First-principles data

We ran vdW-DF3-opt1 on BiIn₂Se (space group Fd3̄m, no. 227) and found that its density of states within about 0.4 eV of the Fermi energy is 0.494 states/eV per atom.
When Mg2ScPd9 (space group R-3m) (at 12 GPa) is calculated with r2SCAN, the density of states within about 0.4 eV of the Fermi energy is 0.571 states/eV per atom.
We ran r2SCAN on B₂NbV (space group P2₁/m, no. 11) (P21/m ordering, 60% unlike pairs) and found that its density of states within about 0.4 eV of the Fermi energy is 0.289 states/eV per atom and its ΔE relative to the Amm2 configuration is 20.99 meV/atom.
When hcp Y (space group P6₃/mmc, no. 194) is calculated with HSE06, the density of states within about 0.4 eV of the Fermi energy is 1.379 states/eV per atom.
When CoFe₃Ni₈ (space group Cmmm, no. 65) (+0.5% (001) biaxial strain) is calculated with PBEsol, the density of states within about 0.4 eV of the Fermi energy is 0.840 states/eV per atom, the spin polarisation in the vicinity of the Fermi level is -58.17 %, the maximum local spin moment is 2.801 μB, the strain energy per atom is 0.412 meV/atom and the mean in-plane normal stress in the tension-positive convention is 1.446 GPa.
When Ga₂GeIr₄SnSr₄ (space group I4mm, no. 107) is calculated with optB88-vdW, the density of states within about 0.4 eV of the Fermi energy is 0.485 states/eV per atom.
When Nb₁₁Ta (space group Cmmm, no. 65) is calculated with PBEsol, the density of states within about 0.4 eV of the Fermi energy is 1.390 states/eV per atom.
When Au₇LaO₁₂ (space group Im3̄, no. 204) (lattice fixed to that of LaCu₇O₁₂) is calculated with PBEsol, the density of states within about 0.4 eV of the Fermi energy is 0.240 states/eV per atom.
When CCo₃CuLu (space group P6/mmm, no. 191) (+1.6% uniaxial strain parallel to [0001]) is calculated with r2SCAN, the density of states within about 0.4 eV of the Fermi energy is 0.867 states/eV per atom, the strain energy per atom is 2.782 meV/atom and the axial stress under uniaxial loading (tensile positive) is 4.883 GPa.
We ran LDA on Al₄MoNb₃ (space group Fmm2, no. 42) and found that its density of states within about 0.4 eV of the Fermi energy is 0.697 states/eV per atom.
When Au₃Ba₈Cu₃Zn₂ (space group P1, no. 1) is calculated with PBEsol, the density of states within about 0.4 eV of the Fermi energy is 0.759 states/eV per atom.
We ran N12 on Ca2Co2Cu (space group Immm) (spins up-up-down) and found that its density of states within about 0.4 eV of the Fermi energy is 0.986 states/eV per atom, its spin polarisation in the vicinity of the Fermi level is -12.16 %, its maximum local spin moment is 0.946 μB and its energy relative to the state initialized with parallel spins is -7.155 meV per Co atom.
When Co₂MnPt₈ (space group C2/m, no. 12) (lattice fixed to that of MnCo₂Ni₈) is calculated with PBEsol, the density of states within about 0.4 eV of the Fermi energy is 1.082 states/eV per atom, the spin polarisation in the vicinity of the Fermi level is 7.62 % and the maximum local spin moment is 1.708 μB.
We ran TASK on Al₁₂Co₃NiTa₈ (space group R3̄m, no. 166) and found that its density of states within about 0.4 eV of the Fermi energy is 0.668 states/eV per atom.
We ran vdW-DF-cx on Ti2TaMoGeSi (space group Pm) (+2.4% shear strain between [001] and [010]) and found that its density of states within about 0.4 eV of the Fermi energy is 0.702 states/eV per atom.
When AgLa₄S₇ (space group C2/m, no. 12) is calculated with HSE06, the density of states within about 0.4 eV of the Fermi energy is 0.035 states/eV per atom.
We ran HSE06 on Ba₃Ge₃Pb₂SbSr₃ (space group C2, no. 5) (+2% (010) biaxial strain) and found that its density of states within about 0.4 eV of the Fermi energy is 0.445 states/eV per atom.
When MoNb₂Se₈Ta (space group Pmm2, no. 25) is calculated with r²SCAN+D3(BJ), the density of states within about 0.4 eV of the Fermi energy is 0.581 states/eV per atom.
When CoSiZr (space group Pnma, no. 62) (+1.5% (100) biaxial strain) is calculated with HISS, the density of states within about 0.4 eV of the Fermi energy is 0.432 states/eV per atom, the strain energy per atom is 7.871 meV/atom and the mean in-plane normal stress in the tension-positive convention is 5.671 GPa.
When Ba₂Mg₄NiPt (space group Pm, no. 6) is calculated with HSEsol, the density of states within about 0.4 eV of the Fermi energy is 0.476 states/eV per atom.
When Al₆PSb₅ (space group Pmmm, no. 47) (at a pressure of 6 GPa) is calculated with BEEF-vdW, the density of states within about 0.4 eV of the Fermi energy is 0.463 states/eV per atom.
We ran HISS on Ag₁₃In₃ (space group Amm2, no. 38) (+1% uniaxial strain parallel to [100]) and found that its density of states within about 0.4 eV of the Fermi energy is 0.244 states/eV per atom.
We ran PBEsol+SOC on FeIn₄ (space group Im3̄m, no. 229) (magnetic configuration: parallel) and found that its density of states within about 0.4 eV of the Fermi energy is 0.465 states/eV per atom, its maximum local spin moment is 1.808 μB and its maximum absolute local orbital moment is 0.061 μB.
When La₂Pd₉Sr (space group R3̄m, no. 166) (at a pressure of 4 GPa) is calculated with PBEsol, the density of states within about 0.4 eV of the Fermi energy is 0.574 states/eV per atom.
We ran WC on HfV8Mo2W (space group P3m1) (at 10 GPa) and found that its density of states within about 0.4 eV of the Fermi energy is 0.772 states/eV per atom.
When Fe₄Ge (space group I4/m, no. 87) (magnetic configuration: parallel) is calculated with HSE06, the density of states within about 0.4 eV of the Fermi energy is 0.392 states/eV per atom, the spin polarisation in the vicinity of the Fermi level is -44.21 % and the maximum local spin moment is 2.892 μB.
When CdLa₂Li₅Y₄ (space group I4/mmm, no. 139) is calculated with vdW-DF2, the density of states within about 0.4 eV of the Fermi energy is 1.234 states/eV per atom.
When AlCoNiSi₂ (space group P2/c, no. 13) is calculated with PBEsol, the density of states within about 0.4 eV of the Fermi energy is 0.228 states/eV per atom.
When MnAu9Co2 (space group P4/mmm) is calculated with r2SCAN, the density of states within about 0.4 eV of the Fermi energy is 0.618 states/eV per atom, the spin polarisation in the vicinity of the Fermi level is -61.42 % and the maximum local spin moment is 4.288 μB.
When Br₂Pd (space group Pa3̄, no. 205) is calculated with HSE06, the density of states within about 0.4 eV of the Fermi energy is 0.504 states/eV per atom.
We ran r2SCAN on FeNTi (space group P4/nmm, no. 129) (up-down-up-down spin configuration) and found that its density of states within about 0.4 eV of the Fermi energy is 0.779 states/eV per atom and its maximum local spin moment is 1.938 μB.
We ran r2SCAN on La₃PSb₅Y₃ (space group P1, no. 1) and found that its density of states within about 0.4 eV of the Fermi energy is 0.129 states/eV per atom.